Calculated properties

one Mn atom on free-standing pristine monolayer 1H-WSe2, at 2% biaxial tension, at its deepest site
functional: r2SCAN+rVV10
atom–sheet distance, measured from the sheet's mid-plane: 0.14 angstrom
Mn Bader charge: 0.58 e
Hirshfeld atomic spin moment, Mn: 2.48 Bohr magnetons
spin moment of the whole cell (N↑ − N↓): 3 Bohr magnetons
nearest-neighbour Mn–W distance: 2.34 angstrom
nearest-neighbour Mn–Se distance: 2.48 angstrom

SiO2 on biaxially strained Si0.75Ge0.25(001) (in-plane lattice constant of Si), Si dangling bond (backed by two Si and one Ge, a centre of the Pb family) with added Cl near the interface, 0.9 Å into the Si0.75Ge0.25 from interface 1
functional: r²SCAN
remark: one site in one model; the site was built around H, so may be tight; a lower structure may be missing; not checked against measurements
reaction energy ΔE of passivation by atom exchange with Cl2 molecules, for a Fermi level in the middle of the Si0.75Ge0.25 band gap (ΔE < 0 if exothermic): -2.67 eV
passivation reaction energy (negative if exothermic) from HCl, releasing 1/2 H2, Fermi level at mid-gap of Si0.75Ge0.25: -1.70 eV

SiH2CH3 adsorbate on Ni/Si-terminated NiSi(111) with a preadsorbed dmap density of 1.9 nm⁻², 1.54 nm² cell, dmap: 1-dimethylamino-2-propoxide
functional: RPBE//rev-vdW-DF2
remark: the same calculation in rev-vdW-DF2 missed its lab check on clean surfaces; the layer has a lower arrangement that the search missed; the clean surface's cell may differ in width
adsorption energy difference from the bare surface (positive if weaker): 0.00 eV

aqueous-phase addition reaction [MoO4]²⁻ + C7H6O3 → [MoO3(C7H4O3)(H2O)]²⁻, ligand, in any protonation state: salicylate
functional: ωB97M-V/C-PCM//B3LYP-D4 with no outer waters
remark: not checked against measurements, and ωB97M-V/SMD's mean absolute error on binding constants is 9.3 log units
log K at 25 °C: 1.4